DFT results

When a Sn_Al center in tetragonal Pt2CuAl in No. 123 (sublattice concentration 1/8) is calculated with r²SCAN, the a-axis length is 3.976 Å, the lattice constant c is 3.538 Å, the ⟨d⟩ from the doped site to its 12 NNs is 2.764 Å and the relative variation of the volume per atom is 1.703 %.

In the lab, SiC (P63mc) shows a = 3.08, c = 5.05 Å (2H (wurtzite)) and a density of 3.2 g/cm³ (2H wurtzite, single crystal, X-ray density, X-ray diffraction). We ran r²SCAN on 2H-SiC in P63mc and found that its a-axis length is 3.074 Å, its lattice constant c is 5.047 Å, its ρ_calc is 3.223 g/cc, its average nearest-neighbour interatomic distance is 1.882 Å and its average distance d_avg from C to the 4 nearest atoms is 1.886 Å.